We ran optPBE-vdW on LaCrCl₅F (I4mm) (remark: doubtful: the cell and its end members may not have kept one structure) and found that its energy of mixing from LaCrF6 and LaCrCl6 in the Fm-3m structure is 2.901 meV/atom. We ran optPBE-vdW on LaCrCl2F4 (I4/mmm) (remark: doubtful: the cell and its end members may not have kept one structure) and found that its energy of mixing from LaCrF6 and LaCrCl6 in the Fm-3m structure is -15.98 meV/atom.